Computed values

| formula | case | theory | remark | result |
|---|---|---|---|---|
| solid In(hfac)(Me)2 | molecular crystal, SG I41/a, 8 f.u./primitive cell, disordered structure treated as ordered | PBE0-D4//rev-vdW-DF2 | the same calculation in rev-vdW-DF2 missed its lab check on differences between like compounds; melting and decomposition are ignored; this method overstates metal-organics' vapor pressures, on average over tenfold; the volume may be wrong, to judge by measurements; a free molecule has an imaginary mode | log10 of the vapor pressure in Pa (-50 °C) 1.0; log10 of the vapor pressure in Pa (0 °C) 4.1; log10 of the vapor pressure in Pa (25 °C) 5.3; log10 of the vapor pressure in Pa (50 °C) 6.3; sublimation temperature at a vapor pressure of 1 Torr 239 K |
| solid Zn2(C7H16NO)2(Et)2 (C7H16NO has SMILES CN(C)CCC(C)(C)[O-]) | molecular crystal, SG P21/c, 2 f.u./primitive cell | PBE0-D4//rev-vdW-DF2 | the same calculation in rev-vdW-DF2 missed its lab check on differences between like compounds; melting and decomposition are ignored; this method overstates metal-organics' vapor pressures, on average over tenfold | log10 of the vapor pressure in Pa (25 °C) 0.0; log10 of the vapor pressure in Pa (100 °C) 3.6; log10 of the vapor pressure in Pa (150 °C) 5.3; log10 of the vapor pressure in Pa (200 °C) 6.6; sublimation temperature at a vapor pressure of 1 Torr 338 K |
| solid Ga2(C6H12NO)2(Me)4 (C6H12NO has SMILES CC([O-])=NC(C)(C)C) | molecular crystal, space group P-1, hypothetical packing copied from the Al analogue | rev-vdW-DF2 | this method missed its lab check on differences between like compounds; melting and decomposition are ignored; this method overstates metal-organics' vapor pressures, on average over tenfold; a free molecule has an imaginary mode; this functional's sublimation energies depend on the pseudopotentials | log10 of the vapor pressure in Pa (-25 °C) -0.3; log10 of the vapor pressure in Pa (25 °C) 2.4; log10 of the vapor pressure in Pa (75 °C) 4.3; sublimation temperature at a vapor pressure of 1 Torr 292 K |
| solid Al(PMe3)Cl3 | molecular crystal, space group P21/m, 2 formula units per primitive cell | r²SCAN+rVV10//rev-vdW-DF2 | the same calculation in rev-vdW-DF2 missed its lab check on differences between like compounds; melting and decomposition are ignored | log10 of the vapor pressure in Pa (25 °C) -2.4; log10 of the vapor pressure in Pa (75 °C) 0.2; log10 of the vapor pressure in Pa (125 °C) 2.1; log10 of the vapor pressure in Pa (175 °C) 3.6; sublimation temperature at a vapor pressure of 1 Torr 398 K |
| solid Ga(CH6N2)(Me)3 (CH6N2 has SMILES CNN) | molecular crystal, SG P21/c, 4 f.u./primitive cell | r²SCAN+rVV10//rev-vdW-DF2 | the same calculation in rev-vdW-DF2 missed its lab check on differences between like compounds; melting and decomposition are ignored | log10 of the vapor pressure in Pa (25 °C) 0.0; log10 of the vapor pressure in Pa (75 °C) 2.3; log10 of the vapor pressure in Pa (125 °C) 3.9; sublimation temperature at a vapor pressure of 1 Torr 345 K |
| solid Pb(Me)4 | molecular crystal, space group Pa-3, 8 formula units per primitive cell | rev-vdW-DF2 | this method missed its lab check on differences between like compounds; melting and decomposition are ignored; this method overstates metal-organics' vapor pressures, on average over tenfold; the crystal has an imaginary mode; this functional's sublimation energies depend on the pseudopotentials | log10 of the vapor pressure in Pa (-125 °C) -3.1; log10 of the vapor pressure in Pa (-75 °C) 1.4; log10 of the vapor pressure in Pa (-25 °C) 4.0; log10 of the vapor pressure in Pa (25 °C) 5.8; sublimation temperature at a vapor pressure of 1 Torr 210 K |
| solid Zn(tmeda)(C8H4F3O2S)2 (C8H4F3O2S has SMILES O=C(C=C([O-])C(F)(F)F)c1cccs1) | molecular crystal, SG P21/c, 4 f.u./primitive cell | r²SCAN-D4//rev-vdW-DF2 | the same calculation in rev-vdW-DF2 missed its lab check on differences between like compounds; melting and decomposition are ignored; this method overstates metal-organics' vapor pressures, on average over tenfold; a very soft mode may overstate the entropy and pressure | log10 of the vapor pressure in Pa (25 °C) -5.6; log10 of the vapor pressure in Pa (150 °C) 1.7; log10 of the vapor pressure in Pa (200 °C) 3.5; log10 of the vapor pressure in Pa (250 °C) 5.0; sublimation temperature at a vapor pressure of 1 Torr 434 K |
| solid C2H10BN (SMILES [BH3-][NH+](C)C) | molecular crystal, SG P21/c, 4 f.u./primitive cell | PBE0-D4//rev-vdW-DF2 | the same calculation in rev-vdW-DF2 missed its lab check on differences between like compounds; melting and decomposition are ignored | log10 of the vapor pressure in Pa (25 °C) 1.3; log10 of the vapor pressure in Pa (75 °C) 3.1; log10 of the vapor pressure in Pa (125 °C) 4.4; sublimation temperature at a vapor pressure of 1 Torr 320 K |